When MnRu on amorphous Al2O3 is calculated with r²SCAN with HSE06 band edges (remark: a learned potential made the glass; doubtful), the hole Schottky barrier is 4.079 eV.
We ran DFT (r2SCAN) on largely disordered Sc₃Cd deposited on HfO₂ (remark: a learned potential made the glass; this method failed its lab check) and found that its effective gate work function φ_m,eff is 3.320 eV.